rhombohedral Sb (R-3m) (-2% biaxial strain in the (10-10) plane) was studied in r2SCAN meta-GGA (remark: doubtful), where its DOS near EF (about ±0.2 eV) equals 0.068 states/eV per atom and its ρ × λ (directional average) equals 88.51 10⁻¹⁶ Ω m².
tetragonal Ru2TaTi (P4/mmm) was studied in DFT (PBEsol), where its lowest ω_opt(Γ) (< 0 if imaginary) equals 129.0 cm-1.